Calculated properties

Compound & Symmetry & Case & Theory & Calculated minimum direct energy gap [eV] \\
\hline
MgIr2O4 & Fd-3m & +3% isotropic strain within the (001) plane & mBJ & 2.415 \\
CdZnS2 & P3m1 & - & HSE06@PBE & 2.425 \\